Ti2AgN (space group P4/nmm)
functional: r²SCAN
K0: 152 GPa

orthorhombic Mg2Ni3Pt (space group Cmcm, no. 63), (101) surface
functional: r²SCAN
specific surface energy: 1.70 J m-2